DFT results

r²SCAN ΔSCF on r²SCAN+rVV10 geometries run on adsorbate-free Mo(110), C atom (bonded to H and 2 C, and to Mo of the surface; C-C 1.43 to 1.45 Å, C-surface Mo 2.55 Å; one of 3 alike) of intact adsorbed benzene, coverage 0.89 per nm² (remark: its lab check passed, but had no case like this) finished: C 1s BE (vs. EF, one-point calibration to experiment) = 284.54 eV
PBEsol ΔSCF on r²SCAN+rVV10 geometries run on amorphous HfO2 with 6.7 OH per nm², C atom (bonded to 3 H and C) of intact adsorbed EtSH, coverage 0.84 per nm² (remark: its lab check passed, but had no case like this; one small patch, and a learned potential made the glass) finished: carbon 1s ionisation energy referred to the adsorbate-free surface's vacuum level after calibration against a single measured line = 289.66 eV
PBEsol ΔSCF on r²SCAN+rVV10 geometries run on adsorbate-free Cu(111), C atom (bonded to 3 H and O; one of 4 alike) of intact adsorbed Hf(OMe)4, coverage 1.14 per nm² (remark: its lab check passed, but had no case like this) finished: C 1s BE (vs. EF, one-point calibration to experiment) = 286.16 eV
r²SCAN ΔSCF on r²SCAN+rVV10 geometries run on α-cristobalite SiO2 (101) with silanol number αOH = 4.9 nm⁻² (single silanols), C atom (in C6H16NSi; bonded to 2 H, N and C; one of 2 alike) of the adsorbed product of the step O-H* + SiMe3(NEt2) → O-SiMe2(NEt2)* + CH4, coverage 0.61 per nm² (remark: its lab check passed, but had no case like this; the product may have lower forms) finished: carbon 1s ionisation energy referred to the adsorbate-free surface's vacuum level after calibration against a single measured line = 291.16 eV
PBEsol ΔSCF on r²SCAN+rVV10 geometries run on bare, unpassivated (10-10) AlN, C atom (in CH3; bonded to 3 H, and to Al of the surface) of reacted SiHMe3 (split into C2H7Si (on Al and N) and CH3 (on Al)), coverage 1.08 per nm² (remark: its lab check passed, but had no case like this; other products may be lower) finished: carbon 1s ionisation energy referred to the adsorbate-free surface's vacuum level after calibration against a single measured line = 288.08 eV
HSE06 ΔSCF on r²SCAN+rVV10 geometries run on gaseous triisopropylgallium (Ga(iPr)3), C atom (bonded to H, 2 C and Ga; one of 3 alike), isolated molecule (remark: its lab check passed, but lacked some of these elements) finished: C 1s CEBE (vs. vacuum, calibrated to one measured line) = 289.48 eV, XPS chemical shift of C 1s vs. C bonded to 4 H in CH4(g) = -1.36 eV
PBEsol ΔSCF on r²SCAN+rVV10 geometries run on Ir(111) with one fcc-bound O atom per four top-layer Ir atoms (2×2 periodicity), C atom (bonded to H and 2 C, and to Ir of the surface) of intact adsorbed MgCp2, coverage 0.98 per nm² (remark: its lab check passed, but had no case like this; partly dissociated, with a bond stretched by over 18%) finished: C 1s BE (vs. EF, one-point calibration to experiment) = 283.86 eV
r²SCAN ΔSCF on r²SCAN+rVV10 geometries run on β-Si3N4(0001) surface with 6.0 NH2 and 6.0 NH groups per nm², C atom (in C3H12HfN3; bonded to 3 H and C) of the adsorbed product of the step N-Hf(NH2)(NEtMe)2* + NH3 → N-Hf(NH2)2(NEtMe)* + HNEtMe (earlier: Hf(NEtMe)4 binds at N-H and loses NEtMe as HNEtMe, then NH3 replaces the grafted group's NEtMe with NH2, releasing HNEtMe), coverage 0.67 per nm² (remark: its lab check passed, but had no case like this; the product may have lower forms) finished: carbon 1s ionisation energy referred to the adsorbate-free surface's vacuum level after calibration against a single measured line = 288.51 eV
r²SCAN ΔSCF on r²SCAN+rVV10 geometries run on hydroxylated anatase TiO2(001), with 4.7 terminal OH per nm², C atom (in C4H13N2OTi; bonded to 3 H and N; one of 4 alike) of the adsorbed product of the step O-Ti(NMe2)3* + H2O → O-Ti(NMe2)2(OH)* + HNMe2 (earlier: Ti(NMe2)4 binds at O-H and loses NMe2 as HNMe2), coverage 0.78 per nm² (remark: its lab check passed, but had no case like this; the real surface's full reconstruction is left out; the product may have lower forms) finished: carbon 1s ionisation energy referred to the adsorbate-free surface's vacuum level after calibration against a single measured line = 290.80 eV
r²SCAN ΔSCF on r²SCAN+rVV10 geometries run on bare GaN(10-10), C atom (in CH3; bonded to 3 H, and to Ga of the surface) of reacted SiMe3Cl (split into C2H6ClSi (on Ga and N) and CH3 (on Ga)), coverage 1.01 per nm² (remark: its lab check passed, but had no case like this; other products may be lower) finished: carbon 1s ionisation energy referred to the adsorbate-free surface's vacuum level after calibration against a single measured line = 288.47 eV
PBEsol ΔSCF on r²SCAN+rVV10 geometries run on α-Al2O3(1-102) after hydroxylation, with 4.1 OH/nm² in terminal and 4.1 OH/nm² in bridging positions, C atom (in C3H9Si; bonded to 3 H and Si; one of 3 alike) of the adsorbed product of the step O-H* + SiMe3(NMe2) → O-SiMe3* + HNMe2, coverage 0.82 per nm² (remark: its lab check passed, but had no case like this; the product may have lower forms) finished: carbon 1s ionisation energy referred to the adsorbate-free surface's vacuum level after calibration against a single measured line = 288.72 eV
PBEsol ΔSCF on r²SCAN+rVV10 geometries run on Ru(0001), with a quarter layer of O in hcp hollows (2×2), C atom (bonded to H and 2 C; one of 3 alike) of intact adsorbed MgCp2, coverage 0.99 per nm² (remark: its lab check passed, but had no case like this; partly dissociated, with a bond stretched by over 18%) finished: C 1s BE (vs. EF, one-point calibration to experiment) = 283.76 eV
PBEsol ΔSCF on r²SCAN+rVV10 geometries run on Si(100)-(2×1), with one OH and one H on each dimer, and every OH on the same side of the row, C atom (in C3H7O; bonded to H, O and 2 C) of reacted acetone (turned into C3H7O (with H from the slab, on Si)), coverage 0.85 per nm² (remark: other products may be lower) finished: carbon 1s ionisation energy referred to the adsorbate-free surface's vacuum level after calibration against a single measured line = 290.62 eV
r²SCAN ΔSCF on r²SCAN+rVV10 geometries run on bare W(110), C atom (in C6H5CoO; bonded to O and Co, and to 3 W of the surface) of reacted CoCp(CO)2 (split into C6H5CoO (on W) and CO (on W)), coverage 0.88 per nm² (remark: its lab check passed, but had no case like this; other products may be lower) finished: C 1s BE (vs. EF, one-point calibration to experiment) = 284.28 eV
PBEsol ΔSCF on r²SCAN+rVV10 geometries run on adsorbate-free CoSi2(111) cut to expose an intact Si-Co-Si sandwich layer, C atom (in C2H8NSi; bonded to 3 H and N; one of 2 alike) of reacted SiH3(NMe2) (split into C2H8NSi (on Co and Si) and H (on Co and Si)), coverage 0.91 per nm² (remark: its lab check passed, but had no case like this; other products may be lower) finished: C 1s BE (vs. EF, one-point calibration to experiment) = 285.59 eV
r²SCAN ΔSCF on r²SCAN+rVV10 geometries run on bare Co(0001), C atom (in C7H10Pt; bonded to 3 C and Pt) of reacted Pt(MeCp)Me3 (split into C7H10Pt (on Co) and 2 × CH3 (on Co)), coverage 1.19 per nm² (remark: its lab check passed, but had no case like this; other products may be lower) finished: C 1s BE (vs. EF, one-point calibration to experiment) = 284.22 eV
HSE06 ΔSCF on r²SCAN+rVV10 geometries run on bare, unpassivated (110) GaAs, C atom (in C3H9Si; bonded to 3 H and Si; one of 3 alike) of the adsorbed product of the step SiMe3(NMe2) → SiMe3* + NMe2*, coverage 0.74 per nm² (remark: its lab check passed, but had no case like this; the product may have lower forms) finished: carbon 1s ionisation energy referred to the adsorbate-free surface's vacuum level after calibration against a single measured line = 288.96 eV
PBEsol ΔSCF on r²SCAN+rVV10 geometries run on gaseous (cyclopentadienyl)tris(dimethylamido)hafnium (HfCp(NMe2)3), C atom (bonded to H, 2 C and Hf; one of 5 alike), isolated molecule (remark: its lab check passed, but lacked some of these elements) finished: C 1s CEBE (vs. vacuum, calibrated to one measured line) = 290.00 eV, XPS chemical shift of C 1s vs. C bonded to 4 H in CH4(g) = -0.84 eV
PBEsol ΔSCF on r²SCAN+rVV10 geometries run on gaseous fluorotrimethylsilane (SiMe3F), C atom (bonded to 3 H and Si; one of 3 alike), isolated molecule finished: C 1s CEBE (vs. vacuum, calibrated to one measured line) = 290.19 eV, XPS chemical shift of C 1s vs. C bonded to 4 H in CH4(g) = -0.65 eV
RPBE ΔSCF on r²SCAN+rVV10 geometries run on clean C54-TiSi2(001) slab, C atom (bonded to 2 C and N; one of 2 alike) of intact adsorbed benzotriazole, coverage 0.64 per nm² (remark: its lab check passed, but had no case like this; the thin slab distorts; the surface is metastable, as it has a lower form) finished: C 1s BE (vs. EF, one-point calibration to experiment) = 285.62 eV
HSE06 ΔSCF on r²SCAN+rVV10 geometries run on gaseous tris(tert-butoxo)bismuth (Bi(OtBu)3), C atom (bonded to 3 H and C; one of 9 alike), isolated molecule (remark: its lab check passed, but lacked some of these elements) finished: C 1s CEBE (vs. vacuum, calibrated to one measured line) = 290.01 eV, XPS chemical shift of C 1s vs. C bonded to 4 H in CH4(g) = -0.83 eV
r²SCAN ΔSCF on r²SCAN+rVV10 geometries run on gaseous bis(tert-butylimido)bis(dimethylamido)molybdenum (Mo(NtBu)2(NMe2)2), C atom (bonded to N and 3 C; one of 2 alike), isolated molecule (remark: its lab check passed, but lacked some of these elements) finished: C 1s CEBE (vs. vacuum, calibrated to one measured line) = 290.99 eV, XPS chemical shift of C 1s vs. C bonded to 4 H in CH4(g) = 0.15 eV, initial-state C 1s chemical shift referenced to C bonded to 4 H atoms in the free CH4 molecule = 1.74 eV, screening contribution to the C 1s binding energy shift with respect to C bound to 4 H atoms in gaseous CH4 = -1.59 eV
LAK ΔSCF on r²SCAN geometries run on a-HfO2/a-SiO2 between TiN(001) electrodes with 1.7 extra O atoms per nm², added C atom (bonded to 1 Ti at 1.87 Å and 2 Hf at 2.00 to 2.08 Å; 2.1 Å into the amorphous HfO2 from the electrode's outer plane) at C on O's site (2.1 Å into the amorphous HfO2 from the electrode's outer plane) in a stack (remark: atoms' shifts narrowly missed their lab check; one small model of the interface; includes a wider rearrangement of the stack; the oxide's binding energies are probably too high) finished: C 1s BE (vs. EF, calibrated to one measured line) = 280.52 eV
RPBE ΔSCF on r²SCAN+rVV10 geometries run on bare, unpassivated (110) RuAl, C atom (in C8H12Pt; bonded to H, 2 C and Pt) of reacted Pt(MeCp)Me3 (split into C8H12Pt (on Al and Ru), CH3 (on Al and Ru) and H (on Ru)), coverage 1.00 per nm² (remark: its lab check passed, but had no case like this; other products may be lower) finished: C 1s BE (vs. EF, one-point calibration to experiment) = 284.00 eV